Simulation summary

HSE06 hybrid DFT predicts that K4Pd2S5O (Cm) has an average distance from O to its 2 nearest neighbors of 2.167 angstrom and an average distance from S to its 2 nearest neighbors of 2.425 angstrom.